Simulation summary

According to PBEsol + transition-state theory with r2SCAN vibrations, trigonal Al3Cu2 in P-3m1, no. 164 (stoichiometric composition) (remark: the same calculation in r2SCAN missed its lab check on diffusion in compounds; a lower path may exist) has a Arrhenius activation energy at 300 °C of the net-transport (not tracer) diffusivity of Al (in the basal plane) of 1.18 eV, a log10 of the net-transport (not tracer) diffusivity of Al in cm²/s at 100 °C (in the basal plane) of -17.7, a log10 of the net-transport (not tracer) diffusivity of Al in cm²/s at 300 °C (in the basal plane) of -12.2 and a log10 of the net-transport (not tracer) diffusivity of Al in cm²/s at 400 °C (in the basal plane) of -10.6.

At the DD-RSH-CAM level, the arsenic interstitial (As_i) in orthorhombic ordered Hf0.5Zr0.5O2 in Cmmm, no. 65 (remark: a lower state may be missing; a charge may not be stable; this method missed its lab check on levels) shows an emission width at 300 K (hole capture at charge -4) of 0.52 eV.

According to r2SCAN + Boltzmann transport, fcc Ir(110) with one adsorbed H atom per cell (125 Å² surface cell) (remark: this method missed its lab check) has a diffuseness 1 - p of electron scattering (share of drift momentum lost, 0 if specular) of 0.520, an added resistivity times thickness per surface of a thick film (averaged over current directions) of 3.63 μΩ cm nm, an added resistivity times thickness per surface of a thick film (current along [1-10]) of 2.64 μΩ cm nm, an added resistivity times thickness per surface of a thick film (current along [001]) of 4.62 μΩ cm nm, a diffuse-scattering cross-section per defect of 5.4 Å² and a rise in resistivity times thickness over the clean surface's, scaled to one defect per nm² of 0.37 μΩ cm nm.

At the ωB97M-V/C-PCM//B3LYP-D4 level, Ge–H oxidation in GeH2(SiH3)–H (SiGe model cluster) by HO2⁻(aq) (3 additional explicit water molecules, 1 M etchant, single-step oxidation) (remark: this method missed its lab check; probably too high, as this functional overestimates saddles with a long O-O bond) shows a Gibbs energy of the transition state relative to the separated reactants (Ge-O forms, H-O forms, Ge-H breaks and O-O breaks, 25 °C) of 145.7 kJ/mol.